DFT results

We ran r2SCAN meta-GGA on Al5 Rh1 Ti2 [C2/m] and found that its bulk modulus is 130 GPa. We ran EAM (force field) on Co10 Fe1 Ni1 [Pmm2] and found that its bulk modulus is 181 GPa. We ran DFT (PBEsol) on Ir1 Nb7 [R-3m] and found that its bulk modulus is 207 GPa. We ran HSE06 hybrid DFT on Mg2 Sn1 Te4 [I-42m] and found that its bulk modulus is 20 GPa. When Al2 Ir2 Mn1 Ni1 Ti2 [P-4m2] is calculated with PET-OMat-S (machine-learned potential), the bulk modulus is 199 GPa. When Mn1 Pd6 Zr1 [P4/mmm] (in the unit cell of TaMnPd6) is calculated with MACE-MPA-0 (machine-learned potential), the bulk modulus is 182 GPa. When Ga2Al4P5As [P3m1] is calculated with DFT (PBEsol), the bulk modulus is 84 GPa. We ran PET-MAD-S 1.6 (machine-learned potential) on Y4AsSb2Se [P2/m] and found that its bulk modulus is 65 GPa. We ran MACE-MPA-0 (machine-learned potential) on CoPt3Ti3Al [C222] and found that its bulk modulus is 169 GPa. We ran r2SCAN meta-GGA on As2 O3 [P-42_1c] and found that its bulk modulus is 14 GPa. Measurements on As2 O3 (amorphous) find a bulk modulus of 10.9 GPa. We ran BEEF-vdW on CoGaAl [P42/mmc] and found that its bulk modulus is 117 GPa. When Ti2Au2AlIn [P-4m2] is calculated with PET-OMat-S (machine-learned potential), the bulk modulus is 106 GPa. When Co1 Nb1 Ru1 [P6_3/mmc] is calculated with BEEF-vdW, the bulk modulus is 238 GPa. When Ga4 La1 Rh1 Si2 [P4/mmm] is calculated with PET-MAD-S 1.6 (machine-learned potential), the bulk modulus is 95 GPa. When Co1 Rh2 W1 [Cmcm] is calculated with MACE-MPA-0 (machine-learned potential), the bulk modulus is 310 GPa. We ran MACE-MPA-0 (machine-learned potential) on Ge2 Hf2 Nb1 [P4/mbm] and found that its bulk modulus is 153 GPa. We ran SevenNet-l3i5 (machine-learned potential) on Ba7 O2 Y3 [Cmmm] (in the unit cell of Ba7In3O2) and found that its bulk modulus is 27 GPa. We ran SevenNet-l3i5 (machine-learned potential) on Ag2 Cl6 Na1 Sc1 [R3] and found that its bulk modulus is 26 GPa. We ran rVV10 on Zr2I5Cl [Amm2] and found that its bulk modulus is 16 GPa. We ran r2SCAN meta-GGA on Ba1 Bi1 S3 [Pm-3m] and found that its bulk modulus is 52 GPa. We ran MACE-MPA-0 (machine-learned potential) on Ba1 Ni1 P2 V1 [I-4m2] and found that its bulk modulus is 76 GPa. When Np1 P1 [Pm-3m] is calculated with rVV10, the bulk modulus is 97 GPa. We ran SevenNet-l3i5 (machine-learned potential) on NaScS2 [P63/mmc] and found that its bulk modulus is 52 GPa. When Mn1 Ni5 [Cmmm] is calculated with MEAM (force field), the bulk modulus is 181 GPa. When Au3 W1 [Pmmn] is calculated with EAM (force field), the bulk modulus is 166 GPa. We ran HISS on Ca1 H4 Ti1 [R-3m] and found that its bulk modulus is 88 GPa. We ran SevenNet-l3i5 (machine-learned potential) on WMoCo8Al2 [P3m1] and found that its bulk modulus is 202 GPa. When Pd12 Ta1 Ti1 V2 [I4/mmm] is calculated with MACE-MPA-0 (machine-learned potential), the bulk modulus is 187 GPa. We ran PET-OMAD-S (machine-learned potential) on Ti5W4Ir [P4/mmm] and found that its bulk modulus is 190 GPa. We ran PET-OMat-S (machine-learned potential) on Al4 Mn3 Ni1 [C2/m] (remark: doubtful: it relaxed to a cell whose proportions differ from the given one's by over 8%) and found that its bulk modulus is 118 GPa. When MgZn3S2Se2 [R3m] is calculated with SevenNet-l3i5 (machine-learned potential), the bulk modulus is 60 GPa. We ran HSE06 hybrid DFT on Al2 In2 P3 Sb1 [Cm] (in the unit cell of Ga2Al2P3Sb) and found that its bulk modulus is 104 GPa.